First-principles data

| Crystal | Space group | Case | Method | Remark | Result |
|---|---|---|---|---|---|
| F1 Hf1 N1 | Pmn2_1 | - | PBE | - | hole conductivity effective mass (directional harmonic mean) 0.885 mₑ; G_VRH 56.78 GPa; E_VRH 148.2 GPa; Poisson's ratio ν_H in the Hill approximation 0.305; longitudinal sound speed in the polycrystalline material 4.924 km/s |
| Cu1 Ga1 Mg2 S4 | I-42m | - | PBE | - | hole conductivity effective mass (directional harmonic mean) 0.899 mₑ |
| Mg1 O4 Si1 Zn1 | Imma | - | PBEsol | - | hole conductivity effective mass (directional harmonic mean) 1.134 mₑ |
| ordered Mg0.5Zn0.5Br2 | C2/m | - | PBEsol+D3(BJ) | doubtful | hole conductivity effective mass (directional harmonic mean) 1.056 mₑ |
| HfZrSn2S8 | C222 | - | PBEsol | doubtful | hole conductivity effective mass (directional harmonic mean) 1.387 mₑ |
| lanthanum zirconium oxide pyrochlore | - | - | PBE | doubtful | hole conductivity effective mass (directional harmonic mean) 0.818 mₑ |
| Cu1 Na1 S4 Y2 | Cmcm | - | PBE | - | hole conductivity effective mass (directional harmonic mean) 0.677 mₑ |
| ordered GeSe0.75S0.25 | R3m | - | GLLB-SC | - | hole conductivity effective mass (directional harmonic mean) 0.108 mₑ |
| O5 Ti1 W1 | Pmn2_1 | - | PBE | - | hole conductivity effective mass (directional harmonic mean) 2.364 mₑ |
| Ge1 Se1 Sn2 Te2 | P3m1 | - | revTPSS | doubtful: the gap is so narrow that the bands may be inverted | hole conductivity effective mass (directional harmonic mean) 0.149 mₑ |
| CdMnBr3Cl | - | sheet | WC | doubtful | hole conductivity effective mass (directional harmonic mean) 1.086 mₑ |
| I1 In1 Te1 | P2_1/c | two-dimensional (2D) nanosheet, 2-layer stack | r²SCAN+D3(BJ) | - | hole conductivity effective mass (directional harmonic mean) 1.221 mₑ |
| In4Se3S | Cm | - | r²SCAN+rVV10 | - | hole conductivity effective mass (directional harmonic mean) 0.217 mₑ |
| Al1 As1 Ga2 P2 | Cm | - | PBEsol | - | hole conductivity effective mass (directional harmonic mean) 0.215 mₑ; G_VRH 47.42 GPa; E_VRH 118.9 GPa |
| Sc2GeSiO7 | Cm | - | PBEsol | doubtful | hole conductivity effective mass (directional harmonic mean) 2.843 mₑ |
| MgSn3O4 | Pmm2 | - | LDA | - | hole conductivity effective mass (directional harmonic mean) 0.618 mₑ; G_VRH 21.51 GPa; E_VRH 54.20 GPa; Poisson's ratio ν_H in the Hill approximation 0.260 |